Task: estimate the r²SCAN result for a Ga atom (bonded to 4 O; 3.54 Å from the defect) at interstitial H (charge -1; as a hydroxyl; nearest metals Ga at 2.4 Å, Ga at 2.5 Å, Zn at 2.5 Å, Ga at 2.6 Å and In at 2.7 Å) in InGaZnO4 (amorphous, quench rate = 3 K/ps) (remark: such values missed their lab check; a learned potential made the glass; metals trap two of the electrons, and in HSE06 such forms are almost never as stable as charge +1; includes a lasting rearrangement of the glass; the sign means little, as η is near 1).
Answer: C_Q(⁷¹Ga) 10.2 MHz and ηQ 0.95